[DFT-PBEsol] single Si adatom on the Zr(0001) surface: shortest distance to an Zr atom at the transition state of the lowest-barrier hop = 2.59 Å, transition-state height above the clean surface's topmost atom, for the lowest-barrier hop = 1.82 Å, adatom spin moment magnitude (Hirshfeld) at the lowest-barrier hopping saddle point = 0.00 μB